DFT results

Task: estimate the r2SCAN+rVV10 result for Tc$_{4}$K$_{3}$O$_{12}$ in Im-3m.
Answer: mean atomic volume 11.9 Å³ per atom

Q: What does vdW-DF-cx give for SeS in P3$_{2}$21?
A: The ΔH$_{f}$ is 0.05 eV atom⁻¹.